First-principles data

[DFT (r2SCAN)] Ir8In(100) surface (I4/mmm), film thickness 8.2 Å: work function = 4.8 eV
[HSE03] C40 TiSi2(0001) surface (P6222), film thickness 4.4 Å: work function = 3.9 eV; vs experiment: TiSi2 (Fddd): work function 3.95 eV
[rMS-RPBEl] MgRuAs(10-10) surface (P-62m), film thickness 5.8 Å: work function = 4.0 eV
[BEEF-vdW] LaTa2Fe3(101) surface (P4/mmm), film thickness 11.6 Å: work function = 3.8 eV
[DFT (r2SCAN)] CaYZn4(100) surface (Immm), film thickness 6.6 Å: work function = 3.3 eV
[DFT (PBEsol)] MgGa2, thin (0001)-oriented layer, ca. 10 Å thick, outermost gallium exchanged for aluminum: work function = 4.3 eV
[DFT-LDA] Ti2Si(10-10) surface (P-62m), film thickness 5.9 Å: work function = 4.0 eV
[hybrid DFT (HSE06)] Sr6ZnBi2(10-10) surface (P-62m), film thickness 22.9 Å: work function = 2.5 eV
[r2SCAN+SOC] LaZnAl (C2/m), (001) surface, 10.9 Å film: work function = 2.7 eV
[HSE03] Zn2Ga2Al3(100) surface (C2/m), film thickness 22.8 Å: work function = 4.3 eV
[hybrid DFT (HSE06)] Sr3Cu4Al2(110) surface (C2/m), film thickness 16.0 Å: work function = 2.9 eV
[r2SCAN+D3(BJ)-ATM] ZrV2Ga4(101) surface (I4/mmm), film thickness 12.0 Å: work function = 4.7 eV
[vdW-DF2] MgAuZn2 (I4/mmm), (100) surface, 8.1 Å film: work function = 3.7 eV
[DFT (PBEsol)] CdI2, neutral vacancy on the Cd sublattice in a sheet, 36-atom host supercell: work function = 6.3 eV
[r2SCAN+rVV10] Ni6Cu5Al(001) surface (Immm), film thickness 10.7 Å: work function = 4.9 eV
[PBEsol+SOC] MgMnSi(100) surface (P4/nmm), film thickness 3.8 Å: work function = 4.2 eV